perturbation theory (r2SCAN) run on KAlTe₂ (space group I4/mcm, no. 140) finished: electronic permittivity, as AMSET was given it = 5.7
r²SCAN run on Zr₃Mo₃P₂N (space group P-62m, no. 189) finished: volume = 15.0 Å³/atom